Computed values

Within r2SCAN, NdPd3S4 (space group #223) is found to have a phonon contribution to the Helmholtz free energy (T = 50 K) of 36 meV per atom, a phonon contribution to the Helmholtz free energy (T = 100 K) of 32 meV per atom, a phonon contribution to the Helmholtz free energy (T = 200 K) of 14 meV per atom, a phonon contribution to the Helmholtz free energy (T = 298 K) of -14 meV per atom, a phonon contribution to the Helmholtz free energy (T = 600 K) of -142 meV per atom and a phonon contribution to the Helmholtz free energy (T = 1000 K) of -371 meV per atom. CsHgAsS3 (space group P21/c) was studied in r2SCAN+rVV10, where its phonon contribution to the Helmholtz free energy (T = 50 K) equals 27 meV per atom, its phonon contribution to the Helmholtz free energy (T = 100 K) equals 20 meV per atom, its phonon contribution to the Helmholtz free energy (T = 200 K) equals -7 meV per atom, its phonon contribution to the Helmholtz free energy (T = 298 K) equals -44 meV per atom, its phonon contribution to the Helmholtz free energy (T = 600 K) equals -202 meV per atom and its phonon contribution to the Helmholtz free energy (T = 1000 K) equals -470 meV per atom. palladium(II) fluorosulfate (space group #147) was studied in r2SCAN+rVV10, where its phonon contribution to the Helmholtz free energy (T = 50 K) equals 90 meV per atom, its phonon contribution to the Helmholtz free energy (T = 100 K) equals 87 meV per atom, its phonon contribution to the Helmholtz free energy (T = 200 K) equals 76 meV per atom, its phonon contribution to the Helmholtz free energy (T = 298 K) equals 59 meV per atom, its phonon contribution to the Helmholtz free energy (T = 600 K) equals -27 meV per atom and its phonon contribution to the Helmholtz free energy (T = 1000 K) equals -191 meV per atom. BaBe2N2 (space group #140) was studied in r2SCAN, where its phonon contribution to the Helmholtz free energy (T = 50 K) equals 90 meV per atom, its phonon contribution to the Helmholtz free energy (T = 100 K) equals 88 meV per atom, its phonon contribution to the Helmholtz free energy (T = 200 K) equals 80 meV per atom, its phonon contribution to the Helmholtz free energy (T = 298 K) equals 65 meV per atom, its phonon contribution to the Helmholtz free energy (T = 600 K) equals -10 meV per atom and its phonon contribution to the Helmholtz free energy (T = 1000 K) equals -161 meV per atom. ordered Ba0.2Ca0.8Te (space group #12) was studied in r2SCAN+rVV10, where its phonon contribution to the Helmholtz free energy (T = 50 K) equals 20 meV per atom, its phonon contribution to the Helmholtz free energy (T = 100 K) equals 14 meV per atom, its phonon contribution to the Helmholtz free energy (T = 200 K) equals -13 meV per atom, its phonon contribution to the Helmholtz free energy (T = 298 K) equals -51 meV per atom, its phonon contribution to the Helmholtz free energy (T = 600 K) equals -212 meV per atom and its phonon contribution to the Helmholtz free energy (T = 1000 K) equals -487 meV per atom. K3Au3Sb2 (space group #166) was studied in r2SCAN+rVV10, where its phonon contribution to the Helmholtz free energy (T = 50 K) equals 15 meV per atom, its phonon contribution to the Helmholtz free energy (T = 100 K) equals 5 meV per atom, its phonon contribution to the Helmholtz free energy (T = 200 K) equals -29 meV per atom, its phonon contribution to the Helmholtz free energy (T = 298 K) equals -75 meV per atom, its phonon contribution to the Helmholtz free energy (T = 600 K) equals -261 meV per atom and its phonon contribution to the Helmholtz free energy (T = 1000 K) equals -568 meV per atom. potassium cuprate(III) (space group #63) was studied in r2SCAN, where its phonon contribution to the Helmholtz free energy (T = 50 K) equals 59 meV per atom, its phonon contribution to the Helmholtz free energy (T = 100 K) equals 57 meV per atom, its phonon contribution to the Helmholtz free energy (T = 200 K) equals 44 meV per atom, its phonon contribution to the Helmholtz free energy (T = 298 K) equals 23 meV per atom, its phonon contribution to the Helmholtz free energy (T = 600 K) equals -78 meV per atom and its phonon contribution to the Helmholtz free energy (T = 1000 K) equals -269 meV per atom. Ni2Mn3O8 (space group #12) was studied in r2SCAN+U, where its phonon contribution to the Helmholtz free energy (T = 50 K) equals 78 meV per atom, its phonon contribution to the Helmholtz free energy (T = 100 K) equals 77 meV per atom, its phonon contribution to the Helmholtz free energy (T = 200 K) equals 71 meV per atom, its phonon contribution to the Helmholtz free energy (T = 298 K) equals 60 meV per atom, its phonon contribution to the Helmholtz free energy (T = 600 K) equals -10 meV per atom and its phonon contribution to the Helmholtz free energy (T = 1000 K) equals -157 meV per atom. BaY2Te4 (space group Pnma) was studied in r2SCAN+rVV10, where its phonon contribution to the Helmholtz free energy (T = 50 K) equals 18 meV per atom, its phonon contribution to the Helmholtz free energy (T = 100 K) equals 11 meV per atom, its phonon contribution to the Helmholtz free energy (T = 200 K) equals -19 meV per atom, its phonon contribution to the Helmholtz free energy (T = 298 K) equals -60 meV per atom, its phonon contribution to the Helmholtz free energy (T = 600 K) equals -230 meV per atom and its phonon contribution to the Helmholtz free energy (T = 1000 K) equals -515 meV per atom. rubidium carbodiimide (space group #12) was studied in r2SCAN, where its phonon contribution to the Helmholtz free energy (T = 50 K) equals 72 meV per atom, its phonon contribution to the Helmholtz free energy (T = 100 K) equals 67 meV per atom, its phonon contribution to the Helmholtz free energy (T = 200 K) equals 48 meV per atom, its phonon contribution to the Helmholtz free energy (T = 298 K) equals 19 meV per atom, its phonon contribution to the Helmholtz free energy (T = 600 K) equals -105 meV per atom and its phonon contribution to the Helmholtz free energy (T = 1000 K) equals -323 meV per atom. BaBe2Si2O7 (space group #62) was studied in r2SCAN, where its phonon contribution to the Helmholtz free energy (T = 50 K) equals 98 meV per atom, its phonon contribution to the Helmholtz free energy (T = 100 K) equals 96 meV per atom, its phonon contribution to the Helmholtz free energy (T = 200 K) equals 90 meV per atom, its phonon contribution to the Helmholtz free energy (T = 298 K) equals 78 meV per atom, its phonon contribution to the Helmholtz free energy (T = 600 K) equals 12 meV per atom and its phonon contribution to the Helmholtz free energy (T = 1000 K) equals -126 meV per atom. YNi4As2 (space group #136) was studied in r2SCAN, where its phonon contribution to the Helmholtz free energy (T = 50 K) equals 32 meV per atom, its phonon contribution to the Helmholtz free energy (T = 100 K) equals 29 meV per atom, its phonon contribution to the Helmholtz free energy (T = 200 K) equals 13 meV per atom, its phonon contribution to the Helmholtz free energy (T = 298 K) equals -15 meV per atom, its phonon contribution to the Helmholtz free energy (T = 600 K) equals -142 meV per atom and its phonon contribution to the Helmholtz free energy (T = 1000 K) equals -371 meV per atom. Within r2SCAN+rVV10, ScHBrCl (space group #186) is found to have a phonon contribution to the Helmholtz free energy (T = 50 K) of 78 meV per atom, a phonon contribution to the Helmholtz free energy (T = 100 K) of 76 meV per atom, a phonon contribution to the Helmholtz free energy (T = 200 K) of 63 meV per atom, a phonon contribution to the Helmholtz free energy (T = 298 K) of 43 meV per atom, a phonon contribution to the Helmholtz free energy (T = 600 K) of -54 meV per atom and a phonon contribution to the Helmholtz free energy (T = 1000 K) of -235 meV per atom. Rb4ThO4 (space group #12) was studied in r2SCAN, where its phonon contribution to the Helmholtz free energy (T = 50 K) equals 33 meV per atom, its phonon contribution to the Helmholtz free energy (T = 100 K) equals 29 meV per atom, its phonon contribution to the Helmholtz free energy (T = 200 K) equals 8 meV per atom, its phonon contribution to the Helmholtz free energy (T = 298 K) equals -23 meV per atom, its phonon contribution to the Helmholtz free energy (T = 600 K) equals -161 meV per atom and its phonon contribution to the Helmholtz free energy (T = 1000 K) equals -402 meV per atom. monoclinic lanthanum tantalate was studied in r2SCAN, where its phonon contribution to the Helmholtz free energy (T = 50 K) equals 62 meV per atom, its phonon contribution to the Helmholtz free energy (T = 100 K) equals 60 meV per atom, its phonon contribution to the Helmholtz free energy (T = 200 K) equals 49 meV per atom, its phonon contribution to the Helmholtz free energy (T = 298 K) equals 30 meV per atom, its phonon contribution to the Helmholtz free energy (T = 600 K) equals -64 meV per atom and its phonon contribution to the Helmholtz free energy (T = 1000 K) equals -245 meV per atom. Ca2Mo3O8 (space group #2) was studied in r2SCAN+U, where its phonon contribution to the Helmholtz free energy (T = 50 K) equals 66 meV per atom, its phonon contribution to the Helmholtz free energy (T = 100 K) equals 64 meV per atom, its phonon contribution to the Helmholtz free energy (T = 200 K) equals 56 meV per atom, its phonon contribution to the Helmholtz free energy (T = 298 K) equals 40 meV per atom, its phonon contribution to the Helmholtz free energy (T = 600 K) equals -44 meV per atom and its phonon contribution to the Helmholtz free energy (T = 1000 K) equals -211 meV per atom. Within r2SCAN, FeTh2Se5 (space group #15) is found to have a phonon contribution to the Helmholtz free energy (T = 50 K) of 22 meV per atom, a phonon contribution to the Helmholtz free energy (T = 100 K) of 16 meV per atom, a phonon contribution to the Helmholtz free energy (T = 200 K) of -9 meV per atom, a phonon contribution to the Helmholtz free energy (T = 298 K) of -45 meV per atom, a phonon contribution to the Helmholtz free energy (T = 600 K) of -202 meV per atom and a phonon contribution to the Helmholtz free energy (T = 1000 K) of -469 meV per atom. Within r2SCAN+U, FeTiF6 (space group P-1) is found to have a phonon contribution to the Helmholtz free energy (T = 50 K) of 53 meV per atom, a phonon contribution to the Helmholtz free energy (T = 100 K) of 51 meV per atom, a phonon contribution to the Helmholtz free energy (T = 200 K) of 38 meV per atom, a phonon contribution to the Helmholtz free energy (T = 298 K) of 17 meV per atom, a phonon contribution to the Helmholtz free energy (T = 600 K) of -87 meV per atom and a phonon contribution to the Helmholtz free energy (T = 1000 K) of -281 meV per atom. Ni3MnS4 (space group P-43m) was studied in r2SCAN, where its phonon contribution to the Helmholtz free energy (T = 50 K) equals 45 meV per atom, its phonon contribution to the Helmholtz free energy (T = 100 K) equals 43 meV per atom, its phonon contribution to the Helmholtz free energy (T = 200 K) equals 29 meV per atom, its phonon contribution to the Helmholtz free energy (T = 298 K) equals 7 meV per atom, its phonon contribution to the Helmholtz free energy (T = 600 K) equals -102 meV per atom and its phonon contribution to the Helmholtz free energy (T = 1000 K) equals -305 meV per atom. β-V3S was studied in r2SCAN, where its phonon contribution to the Helmholtz free energy (T = 50 K) equals 49 meV per atom, its phonon contribution to the Helmholtz free energy (T = 100 K) equals 47 meV per atom, its phonon contribution to the Helmholtz free energy (T = 200 K) equals 37 meV per atom, its phonon contribution to the Helmholtz free energy (T = 298 K) equals 18 meV per atom, its phonon contribution to the Helmholtz free energy (T = 600 K) equals -80 meV per atom and its phonon contribution to the Helmholtz free energy (T = 1000 K) equals -269 meV per atom. Mg4CdS5 (space group P3m1) was studied in r2SCAN, where its phonon contribution to the Helmholtz free energy (T = 50 K) equals 43 meV per atom, its phonon contribution to the Helmholtz free energy (T = 100 K) equals 40 meV per atom, its phonon contribution to the Helmholtz free energy (T = 200 K) equals 25 meV per atom, its phonon contribution to the Helmholtz free energy (T = 298 K) equals 1 meV per atom, its phonon contribution to the Helmholtz free energy (T = 600 K) equals -113 meV per atom and its phonon contribution to the Helmholtz free energy (T = 1000 K) equals -323 meV per atom. Within r2SCAN, CuAuS4 (space group P2/c) is found to have a phonon contribution to the Helmholtz free energy (T = 50 K) of 40 meV per atom, a phonon contribution to the Helmholtz free energy (T = 100 K) of 36 meV per atom, a phonon contribution to the Helmholtz free energy (T = 200 K) of 20 meV per atom, a phonon contribution to the Helmholtz free energy (T = 298 K) of -7 meV per atom, a phonon contribution to the Helmholtz free energy (T = 600 K) of -129 meV per atom and a phonon contribution to the Helmholtz free energy (T = 1000 K) of -349 meV per atom. BaB2Se4 (space group #9) was studied in r2SCAN+rVV10, where its phonon contribution to the Helmholtz free energy (T = 50 K) equals 48 meV per atom, its phonon contribution to the Helmholtz free energy (T = 100 K) equals 44 meV per atom, its phonon contribution to the Helmholtz free energy (T = 200 K) equals 24 meV per atom, its phonon contribution to the Helmholtz free energy (T = 298 K) equals -5 meV per atom, its phonon contribution to the Helmholtz free energy (T = 600 K) equals -131 meV per atom and its phonon contribution to the Helmholtz free energy (T = 1000 K) equals -356 meV per atom. Within r2SCAN+rVV10, BiAs3Se6 (space group P21/m) is found to have a phonon contribution to the Helmholtz free energy (T = 50 K) of 22 meV per atom, a phonon contribution to the Helmholtz free energy (T = 100 K) of 15 meV per atom, a phonon contribution to the Helmholtz free energy (T = 200 K) of -12 meV per atom, a phonon contribution to the Helmholtz free energy (T = 298 K) of -50 meV per atom, a phonon contribution to the Helmholtz free energy (T = 600 K) of -211 meV per atom and a phonon contribution to the Helmholtz free energy (T = 1000 K) of -485 meV per atom.